Calculated properties

underdense amorphous InGaZnO<sub>4</sub> of density 5.53 g/cm³, O vacancy with one H 2.1 Å away (charge 0; as H on metal; the missing O was bonded to 2 In and 1 Zn; the metals nearest to the vacant site are In at 2.1 Å, In at 2.1 Å, Zn at 2.4 Å, Zn at 3.6 Å and Zn at 3.6 Å)
functional: HSE06 on r²SCAN geometries
remark: not checked against measurements; a learned potential made the glass; the structure isn't a minimum in HSE06; it may ionize in a larger cell; this form is never the stable one in HSE06
In, Ga and H hyperfine-induced ESR width (SD of the full spectrum about its centre): 389.4 mT
rms EPR linewidth ΔB<sub>rms</sub> (whole pattern, In, Ga and H hyperfine structure, top-contributing nucleus left out): 149.4 mT
spin participation ratio (as a fraction of a cell of about 170 atoms): 0.043

amorphous Ga-Zn oxide (Ga:Zn = 2:1), O vacancy holding one H (charge 0; as H on metal; the missing O was bonded to 2 Ga and 2 Zn; nearest metals Zn at 1.9 Å, Ga at 2.0 Å, Zn at 2.4 Å, Ga at 2.4 Å and Zn at 3.4 Å)
functional: HSE06 on r²SCAN geometries
remark: not checked against measurements; a learned potential made the glass; it may ionize in a larger cell; this form is never the stable one in HSE06
In, Ga and H hyperfine-induced ESR width (SD of the full spectrum about its centre): 120.4 mT
rms EPR linewidth ΔB<sub>rms</sub> (whole pattern, In, Ga and H hyperfine structure, top-contributing nucleus left out): 9.3 mT
spin participation ratio (as a fraction of a cell of about 170 atoms): 0.032